{"formula": "trigonal Mo5Cr3N8", "sg": "No. 156", "case": "S at the N position (site 7 of 8), 4.17% S", "xc": "DFT-HSE06", "DOS within ~0.4 eV of EF [states/eV per atom]": 0.329}
{"formula": "triclinic Ca4Pd3PtIn2", "sg": "No. 1", "xc": "DFT-PBEsol", "DOS within ~0.4 eV of EF [states/eV per atom]": 0.414, "modulus of rigidity (Hill average) [GPa]": 27.97, "Young's modulus E in the Hill approximation [GPa]": 73.78, "max. Γ phonon freq. (computed cell) [1/cm]": 205.7, "enthalpy of mixing ΔH_mix from the C2/c end members Ca2Pt2In and Ca2Pd2In [meV atom⁻¹]": -1.862, "Voigt-Reuss-Hill Poisson ratio ν_VRH": 0.319}
{"formula": "monoclinic Ta2W3Mo2", "sg": "No. 12", "case": "neutral Mo on the W site (8-fold site), 28-atom cell", "xc": "r²SCAN+SOC", "DOS within ~0.4 eV of EF [states/eV per atom]": 0.517}
{"formula": "monoclinic LaFe4Al8", "sg": "No. 12", "case": "Zn at the Al position (10-fold site), 1 in 16", "xc": "DFT-PBEsol", "DOS within ~0.4 eV of EF [states/eV per atom]": 0.637, "spin polarization near the Fermi level [%]": -30.58, "cell spin magnetic moment [Bohr magnetons]": 11.75, "largest on-site spin moment [Bohr magnetons]": 1.629}